Simulation summary

crystal, space group, theory, result
NaCr2CmO8, "I-4m2, #119", r²SCAN, energy above hull 0.0 meV/atom; cohesive energy 5.23 eV/atom; density 5.04 g/cm³; net moment 0.00 μB per formula unit; formation energy with spin-orbit coupling -2.341 eV/atom
CaMg3Ni8, R3m, r²SCAN, volume 13.4 Å³ per atom
FHfSe2Tl, "P21/m, #11", r²SCAN+rVV10, electron mass (along b) 0.26 m_e; electron mass (at 6° from c) 3.4 m_e; electron mass (at 6° from the normal to the bc plane) 22 m_e
Ag14Se9Sn2, "P-1, #2", r²SCAN, "band centre from the valence band top (filled shells, Se 4p) -2.86 eV"
AsLaPd2Sn, "P4/nmm, #129", r²SCAN, absorption of a small sphere in water (400 to 700 nm) 21 μm²/μm³; absorption of a small sphere in water (700 to 1350 nm) 7.1 μm²/μm³
DyHo2Rb3S6, "C2/m, #12", r²SCAN+rVV10 shifted to the HSE06 gap, refractive index at long wavelengths 2.15; electronic permittivity 4.62; refractive index at 589 nm 2.25; birefringence at long wavelengths 0.084; birefringence at 589 nm 0.106; Abbe number 16
Bi5GePt3, "P31m, #157", r²SCAN+rVV10, unscreened plasma energy of free electrons 4.55 eV; least unscreened plasma energy over polarisations 4.44 eV; lowest plasmon 16.09 eV; plasmonic quality −ε1/ε2 at 633 nm 0.01; sunlight absorbed by an opaque piece 36 %; daylight through a 10 nm film 14 %
VMo5, Cmmm, r²SCAN, bulk modulus 262 GPa
CaCu2O4Sr, "Amm2, #38", r²SCAN, electron mass (along a) 1.1 m_e; electron mass (along c) 38 m_e
AlF6TlV, "Imma, #74", r²SCAN+U, "sizes of spin moments (with spin-orbit coupling, V) 2.26 μB"
CaCu3Si2, "C2/m, #12", r²SCAN, "electrons per atom (filled shells, Cu 3d) 9.7; band centre from the Fermi level (filled shells, Cu 3d) -3.56 eV; electrons per atom (filled shells, Si 3p) 3.6; band centre from the Fermi level (filled shells, Si 3p) -3.22 eV"
Br6LiRbTc, "P-31c, #163", r²SCAN+rVV10, hole mass (in the ab plane) 24 m_e; hole mass (along c) 38 m_e
Ba4S, "Pm-3m, #221", r²SCAN+rVV10, volume 51.5 Å³ per atom
Pd2Sc3Zn9, "Immm, #71", r²SCAN, absorption of a small sphere in water (400 to 700 nm) 23 μm²/μm³; absorption of a small sphere in water (700 to 1350 nm) 4.0 μm²/μm³
Cs3Tl3CuBr8, C2/m, HSE, sizes of the largest moments within atomic spheres (Cu) 0.58 μB
AgBaInTe3, "P21/m, #11", r²SCAN+rVV10, mean electron mass 0.20 electron masses
Co2ScZr, "P4/mmm, #123", r²SCAN, colour CIELAB (L*) 74; colour CIELAB (a*) 0.00; colour CIELAB (b*) -4; colour CIELAB (C*) 4
CsMoNbO6, "P3, #143", r²SCAN, "electrons per atom (filled shells, Cs 5p) 6.0; band centre from the valence band top (filled shells, Cs 5p) -5.41 eV; electrons per atom (filled shells, Nb 4d) 2.5; band centre from the valence band top (filled shells, Nb 4d) -3.05 eV; electrons per atom (filled shells, Mo 4d) 3.3; band centre from the valence band top (filled shells, Mo 4d) -3.94 eV"
As4Fe5Ti3, "Pm, #6", r²SCAN, energy of formation -0.50 eV per atom
C5H5N6NaO, "P21/c, #14", r²SCAN+rVV10, mean electron mass 10.00 electron masses
FeO4PaRb, "Imma, #74", r²SCAN+U, hole mass (along b) 12 m_e
C7H4EuO5P, Pna21, r²SCAN+rVV10, nearest neighbours (H–C) 1.08 Å; nearest neighbours (C–O) 1.26 Å; nearest neighbours (C–C) 1.38 Å; nearest neighbours (P–O) 1.51 Å; nearest neighbours (Eu–O) 2.29 Å
SeTe2Y3, "I4/mmm, #139", r²SCAN+rVV10, interband ε2 (3 eV) 2.2; interband ε2 (5 eV) 9.0
Ca5Te4S, Immm, r²SCAN+rVV10 shifted to the HSE06 gap, refractive index at 589 nm (along a) 2.56; refractive index at 589 nm (along b) 2.55; refractive index at 589 nm (along c) 2.56
GaGe4Ni3Sr2, "P-4m2, #115", r²SCAN, reflectance (450 nm) 36 %; reflectance (550 nm) 48 %; reflectance (633 nm) 56 %; reflectance (650 nm) 55 %
La3NZn, "Pnma, #62", r²SCAN+rVV10, "electrons per atom (filled shells, La 5d) 2.1; band centre from the Fermi level (filled shells, La 5d) -1.62 eV; electrons per atom (filled shells, La 4f) 0.2; band centre from the Fermi level (filled shells, La 4f) -1.89 eV; electrons per atom (filled shells, Zn 3d) 9.9; band centre from the Fermi level (filled shells, Zn 3d) -6.98 eV"
Al3Pt4Y, "R-3m, #166", r²SCAN, bulk modulus 148 GPa
In11K8, "R-3c, #167", HSE, calculated band gap 0.00 eV
C6H4PbS2, P21/c, r²SCAN+rVV10 shifted to the HSE06 gap, refractive index at long wavelengths 2.37; electronic permittivity 5.62; refractive index at 589 nm 2.63; birefringence at long wavelengths 0.354; birefringence at 589 nm 0.463; onset of direct absorption at 1 per μm 2.20 eV
Al2Cu2NiPtTi2, "P-4m2, #115", r²SCAN, wavelength (dip in reflectance) 430 nm; reflectance (dip in reflectance) 40 %
S2Se2Te3Y4, "C2/m, #12", r²SCAN+rVV10 shifted to the HSE06 gap, refractive index at long wavelengths 2.75; electronic permittivity 7.57; refractive index at 589 nm 3.21; birefringence at long wavelengths 0.256; birefringence at 589 nm 0.753; onset of direct absorption at 1 per μm 2.13 eV
C9H9NO4, "P-1, #2", r²SCAN+rVV10, energy of formation -0.27 eV per atom